Calculated properties

| formula | symmetry | case | functional | remark | result |
|---|---|---|---|---|---|
| TaCrB4 | P6/mmm | (11-20) surface, 6.1 Å film | PBEsol | - | vacuum work function 5.1 eV |
| Mg3Ge2 | P43212 | (100) surface, 8.0 Å film | TM | doubtful: it includes the strain energy of another functional's geometry | E_surf 0.8 J/m² |
| cubic As4Ba8SSe | F-43m | - | HLE17 | doubtful | orientationally averaged effective hole mass (harmonic average) 2.398 mₑ |
| SrY3In2 | Pmc21 | - | HSE06 | doubtful: it includes the strain energy of another functional's geometry | heat of formation -0.4 eV/atom |
| tetragonal Al2Ru3W | P4/mmm | (101) surface plane, thickness t = 11.4 Å | HSE06 | - | average DOS within approximately ±0.2 eV of the Fermi level 0.389 states/eV per atom |
| rhombohedral AlBiCd2O6 | R3 | In_Cd (site 2 of 2), substitution level 1/8 | PBEsol | - | substitutional energy -1.2 eV |
| tetragonal FMnRaSb | P4/nmm | (100) surface plane, thickness t = 4.5 Å | HSE03 | not the ground state; doubtful: this k-mesh is coarse for a metal | vacuum work function 3.2 eV |
| orthorhombic Ni5Si2 | Cccm | (010) surface plane, thickness t = 11.0 Å | r²SCAN+rVV10 | - | average DOS within approximately ±0.2 eV of the Fermi level 0.657 states/eV per atom |
| Fe6CoSi | P4/mmm | Al substituting for Si, 1 in 4 | PBEsol+DMFT | - | largest long-lived d-shell local moment in the paramagnetic state 2.098 μB; highest instantaneous on-site magnetic moment of the d electrons 2.462 μB |
| monoclinic Mo5Se8Te2 | Cm | - | r²SCAN+D3(BJ) | - | orientationally averaged effective hole mass (harmonic average) 1.026 mₑ |
| tetragonal FePdPtV | I-4m2 | Fe_Pd^{0}, 32-atom cell, chemical potentials of the pure elements | PBEsol | doubtful | formation enthalpy 0.1 eV |
| tetragonal Au2BaInZn | I-4m2 | - | vdW-DF-cx | doubtful: it includes the strain energy of another functional's geometry | heat of formation -0.5 eV/atom |
| LiCrBr4 | P2/m | sheet, 1 layer | r²SCAN+rVV10 | - | heat of formation -1.4 eV/atom |
| MgZrPdAg | F-43m | (110) surface, 18.6 Å film | LDA | doubtful: it includes the strain energy of another functional's geometry | E_surf 1.5 J/m² |
| VPt4S3Se7 | Cm | sheet, 2 layers | HSE06+D3(BJ) | doubtful: this k-mesh is coarse for a metal | ionization energy 5.5 eV |
| La3RuTe2 | I4/mmm | Ba substituting for La (6-fold site), 1 in 15 | WC | doubtful: it includes the strain energy of another functional's geometry | substitutional energy 0.2 eV |